Q: What does HSE06+D3 give for rhombohedral InSCl (#160)?
A: The ρ is 3.560 g cm⁻³, the average distance from each atom to its closest neighbor is 2.377 Å, the lattice parameter a is 3.938 Å, the cell length c is 19.00 Å and the ⟨dNN⟩ (In site, 4-fold coordination) is 2.451 Å.